- Ti2CoMg [F-43m, no. 216], constrained to the Mn2CoMg lattice: r²SCAN (remark: doubtful) net spin moment 0.36 μB/atom
- Cs2NiRhS4 [P2/c, no. 13]: HSE06 net spin moment 0.12 μB/atom
- α-Sr2VO4 [I4/mmm, no. 139]: LAK net spin moment 0.14 μB/atom
- SrIrRhO6 [P312]: optB88-vdW net spin moment 0.20 μB/atom
- Ti2CrPt9 [P4/mmm, no. 123]: TM net spin moment 0.27 μB/atom
- Y4V3GaO12 [P-1], on the lattice of Y4Al3GaO12: r²SCAN net spin moment 0.30 μB/atom
- SmAsO4 [I41/a]: HSE12 net spin moment 0.83 μB/atom
- CrRh3 [Pm-3m, no. 221], +1.2% [111] uniaxial strain: LDA net spin moment 0.30 μB/atom
- RbMnBi [P4/nmm, no. 129]: DD-RSH-CAM net spin moment 0.00 μB/atom
- Mn3Fe3Co2Ni2 [P4mm, no. 99]: PBEsol (remark: doubtful) net spin moment 0.83 μB/atom
- WCo8 [I4/mmm]: PBEsol+SOC net spin moment 1.04 μB/atom
- IrCo2Cu2Al [Imm2], at 6 GPa: PBEsol net spin moment 0.42 μB/atom
- CaMn2C2 [Fddd], spins alternating (010) planes: r²SCAN net spin moment 0.00 μB/atom
- MoVPt2S8 [P2, no. 3], constrained to the MoVPt2Se8 lattice: r2SCAN+rVV10 net spin moment 0.08 μB/atom
- UCoAl4 [P-62m, no. 189], +3% [0001] uniaxial strain: PBEsol+SOC (remark: doubtful) net spin moment 0.19 μB/atom
- Dy2CuGa [P4/mmm, no. 123], -1.5% [001] uniaxial strain: PBEsol+SOC (remark: not the ground state) net spin moment 2.30 μB/atom